Simulation summary

Crystal & Symmetry & System & Method & Remark & Result \\
\hline
PtAl2 & Fm-3m & free-standing 0.21 nm thick (110) film, 1 atomic layer, 300 K, current along [001] & r²SCAN & not checked against measurements & ballistic conductance per width (Fermi level shifted by -0.2 eV) 2.13 G₀/nm; ballistic conductance per width (Fermi level shifted by -0.1 eV) 2.41 G₀/nm; ballistic conductance per width (Fermi level shifted by +0.1 eV) 2.91 G₀/nm; ballistic conductance per width (Fermi level shifted by +0.2 eV) 3.09 G₀/nm \\
ScAl & Pm$\bar{3}$m & free-standing (100) slab, 0.84 nm thick,, 5 atomic layers thick, Al-terminated top and bottom, current in the [011] direction at 300 K & RPBE on rescaled r2SCAN geometries & not checked against measurements & ballistic conductance per width 5.65 G₀/nm; ballistic conductance per cross-sectional area 0.513 ×10¹⁵ S/m²; ratio to the bulk's ballistic conductance per area 1.32; ratio to the bulk's conductivity (at the same constant relaxation time) 1.34 \\